First-principles data

crystal & space group & system & theory & remark & result \\
\hline
additional potassium atom in the amorphous AlN matrix & - & charge +1, mean over cells & RPA on r²SCAN's orbitals & not checked against measurements; a learned potential made the glass; a lower path may be missing; from 1 of 3 cells & change from r2SCAN in the barrier to migrate 10 Å from its lowest site -0.07 eV \\
alpha-quartz SiO2 & P3221 & interstitial Au, charge +2, spin 1/2, about C2 symmetry, nucleus: O with 2 Si at 1.62 to 1.66 Å, 2.58 Å from the atom with the most spin, mean of 2 alike & hybrid DFT (HSE06) & - & net p spin on the atom (in its PAW sphere) 0.028 electrons \\
amorphous Al2O3 with 7.2 OH per nm² & - & reaction O-H* + GeCl4 → O-GeCl3* + HCl, 1.11 nm² cell & rev-vdW-DF2//r²SCAN+rVV10 & not checked against measurements; one patch of a glass that a learned potential made; the slab has a lower form & reaction energy (from the separated reactants to the adsorbed products) -0.65 eV; reaction energy (from the separated reactants to the separated products) -0.26 eV; desorption energy of the gaseous product 0.39 eV \\
dication [Zn(C3H3NS)(H2O)5]²⁺ in water & - & octahedral, singlet, ligand bound by 1 ring N; ligand, in any protonation state: thiazole & ωB97M-V/SMD//B3LYP-D4 with no outer waters & - & HOMO energy -9.870 eV; LUMO energy (may be a diffuse state) 0.329 eV; continuum solvation energy -835.2 kJ/mol; dipole moment (about the center of mass) 12.66 D \\
Ru(acac)2(CO)2 adsorbed on Ru(0001) precovered with 13.2 Al per nm² & - & 1.59 nm² cell, acac: acetylacetonate & rev-vdW-DF2 & this method missed its lab check on clean surfaces; the surface itself rearranges; the search may have missed a lower arrangement of the layer & adsorption energy (negative if bound) -2.49 eV; change in adsorption energy from the clean surface (positive if weaker) 0.39 eV \\
the gas-phase dissociation GaMe2(OPh) → GaMe(OPh) + CH3 & - & - & r²SCAN-D4//ωB97X-D3(BJ) & not checked against measurements & bond dissociation energy at 0 K 2.96 eV \\
clean (111) facet of Cu & - & reaction AlMe2(OiPr) → C5H12AlO* + H* (by C-H scission; AlMe2(OiPr) = isopropoxodimethylaluminium) at a full inhibitor layer of acetylacetone (enol) (bound by Hacac → C5H7O2* + ½ H2; 2.7 per nm²), 1.48 nm² cell, gas at 10 Pa & transition-state theory on rev-vdW-DF2//r²SCAN+rVV10 & not checked against measurements; the inhibitors move aside, over an unknown barrier; with estimated vibrations & log10 of the net rate per site in s⁻¹, ignoring competing reactions (150 °C) -12.5; log10 of the net rate per site in s⁻¹, ignoring competing reactions (250 °C) -10.0; log10 of the net rate per site in s⁻¹, ignoring competing reactions (350 °C) -8.6 \\
one Ga atom on free-standing pristine monolayer InSe & - & where it lands & r²SCAN+rVV10 & the spin state depends on the k-mesh & Hirshfeld moment of Ga 0.03 μB; net spin moment 1 μB \\
oxygen-deficient m-ZrO2, S.G. P21/c, 1.56% of the oxygen sublattice vacant without charge compensation & - & clamped to the polar phase's (111) plane at 0% biaxial strain, in its own lowest orientation, Zr32O63 cell & DFT (LDA) & not checked against measurements; the monoclinic phase is strongly distorted & calculated band gap (counting any defect levels) 1.34 eV \\
elementary step cyclo[CH(SiH2)CHCHCHCH]* → cyclo[CH(SiH)CHCHCHCH]* + H* on ScSi(010) (Sc/Si termination, lattice parameters c < a < b) & - & - & rev-vdW-DF2 & this method missed its lab check; the program warned about an electronic state & activation barrier from the adsorbed reactant 0.67 eV \\
CuAl2 & No. 140 & O_{i} & r²SCAN + defect scattering theory & not checked against measurements & residual resistivity in the dilute limit (averaged over directions) 8.34 μΩ cm per at.%; residual resistivity in the dilute limit (along a) 9.01 μΩ cm per at.%; residual resistivity in the dilute limit (along c) 6.98 μΩ cm per at.% \\
Si0.75Ge0.25(001) 2×1 surface with spectator H adatoms away from the reaction site, its in-plane lattice fixed to that of Si (−1.0% strain) & - & reaction SiHCl3(g) → SiHCl2* + Cl* (dissociative adsorption) at the two atoms of one dimer (bare Ge and bare Ge), 2.36 nm² cell & RPBE//r²SCAN+rVV10 & not checked against measurements; one random arrangement of the alloy & adsorption energy before reaction (negative if bound) 0.15 eV; reaction energy (from the separated reactants to the product) -0.66 eV \\
InGaZnO4 with an amorphous structure & - & O atom (bonded to 1 In and 2 Ga at 1.80 to 2.15 Å), defect-free, quenched sample 6 & DFT (r2SCAN) & such values missed their lab check; a learned potential made the glass & quadrupole coupling C_Q of ¹⁷O 4.33 MHz; field-gradient asymmetry η 0.56 \\
electron-impact fragmentation of RhH(PF3) gas into the positive ion RhH⁺ and the negative ion PF3⁻ & - & - & ωB97M-V//ωB97X-D3(BJ) & not checked against measurements; unsure, as CCSD(T) disagrees & thermochemical threshold energy at 0 K 10.54 eV \\
Si(100)-(2×1), with one F on each dimer atom & - & etch step (*Ge)2SiF2 + F(g) → (*Ge)SiF3 + *Ge• (F• breaking the Si-Ge back bond, from the Si side; once the site has reacted with 1 F2; Ge in place of three of the site's Si neighbours), 1.18 nm² cell & r²SCAN+rVV10 & not checked against measurements; the path was followed in a higher electronic state & reaction energy (from the separated reactants to the product) -4.20 eV \\
an extra Cu atom in borophosphosilicate glass with three B and two P to 14 Si & - & mean over cells' lowest sites & DFT (r2SCAN) & not checked against measurements; the glass is a bond-switching model & transition level above valence band (+2/+1) 0.21 eV; transition level above valence band (+1/-1) 3.87 eV \\